Computed values

Formula & Symmetry & Case & Functional & Result & experimental value \\
\hline
Zn₂CaO₃ & #71 & P = 5 GPa & mBJ & theoretical E_g (direct) 3.918 eV & - \\
chalcopyrite cadmium tin diarsenide & #122 & biaxially strained by +1.5% in the (110) plane & HSE06 & theoretical E_g (direct) 0.190 eV & unstrained CdSnAs2 (chalcopyrite, I-42d): band gap 0.26 eV (298 K) \\
CdInGaGeN4 & I-4 & -3% uniaxial strain along [100] & MS0 & theoretical E_g (direct) 0.825 eV & - \\
BiNaKFr & #164 & with the lattice vectors of FrKNaSb & HSE06 & theoretical E_g (direct) 0.290 eV; G_H 7.01 GPa; VRH Young's modulus 17.23 GPa; C11 28.82 GPa; C12 9.02 GPa; C13 6.94 GPa & - \\
Al₂SeSCl₂ & #6 & under uniaxial strain of -2.4% in the [010] direction & MN12-SX & theoretical E_g (direct) 4.912 eV; hole conductivity effective mass (directional harmonic mean) 0.616 m_e; optical transition energy (median) 8.822 eV & - \\
Al₃In₂BN₆ & #146 & - & HSE12s & theoretical E_g (direct) 2.892 eV & - \\
TaAg₃SSe₃ & #160 & biaxially strained by +2% in the (112̄0) plane & DD-RSH-CAM & theoretical E_g (direct) 3.712 eV & - \\
SO2 & Aea2 & -0.8% uniaxial strain along [100] & HSE06+D3 & theoretical E_g (direct) 5.160 eV; optical transition energy (median) 11.67 eV & - \\